DFT (r2SCAN) predicts that fcc Cu symmetric tilt Σ5 (210)/[001] GB with Au solute (on the most open Cu site of the GB, 1 solute/0.86 nm²) (remark: this method missed its lab check) has a dopant or impurity segregation energy, bulk Cu substitutional site as zero (negative if trapped) of -0.61 eV.
DFT (r2SCAN) predicts that Cl at the Cu/TiN coincidence phase boundary with (111) planes facing each other and Ti-terminated TiN (one impurity atom per 0.66 nm², near-coincidence match of 4:3 surface cells, in-plane rotation 30°, misfit accommodated by straining TiN -2.4% and -2.4%) (remark: not checked against measurements; an idealized interface, with no sites tried inside the TiN) has a segregation energy at the preferred site with respect to the substitutional position in bulk Cu (negative = exothermic) of -1.07 eV.
DFT (r2SCAN) predicts that Au at the Cu(111)/bcc Ta(110) coincidence interface (substituting on the most compressed Cu site, one solute atom per 0.78 nm², matched at 14:10 surface cells, rotated by 10.2°, Ta strained by 3.1% and -2.7%) (remark: not checked against measurements; an idealized interface, with no sites tried inside the Ta) has a dopant or impurity segregation energy, bulk Cu substitutional site as zero (negative if trapped) of 0.10 eV.
RPBE gives Ti at the coincidence interface of Cu(111) with Ta-terminated trigonal Ta2N(0001) (one solute atom per 0.72 nm², matched at 13:9 surface cells, rotated by 13.9°, Ta2N strained by -1.2% and -1.2%) (remark: not checked against measurements; an idealized interface, with no sites tried inside the Ta2N) a segregation energy at the preferred site with respect to the substitutional position in bulk Cu (negative = exothermic) of -0.42 eV.
DFT (r2SCAN) gives Pd at the coincidence interface of Cu(111) with Si-terminated 3C-SiC(111) (substituting on the most compressed Cu site, one solute atom per 0.72 nm², matched at 13:9 surface cells, rotated by 13.9°, SiC strained by -1.4% and -1.4%) (remark: not checked against measurements; an idealized interface, with no sites tried inside the SiC) a dopant or impurity segregation energy, bulk Cu substitutional site as zero (negative if trapped) of 0.00 eV.
RPBE predicts that Mg at the Cu(111)/α-Al$_{2}$O$_{3}$(0001) coincidence interface with Al-terminated α-Al$_{2}$O$_{3}$ (one impurity atom per 0.72 nm², near-coincidence match of 13:4 surface cells, in-plane rotation 13.9°, misfit accommodated by straining Al$_{2}$O$_{3}$ -4.2% and -4.2%) (remark: not checked against measurements; an idealized interface, with no sites tried inside the Al2O3; the cell's two interfaces act on each other across the thin layer) has a segregation energy at the preferred site with respect to the substitutional position in bulk Cu (negative = exothermic) of -2.04 eV.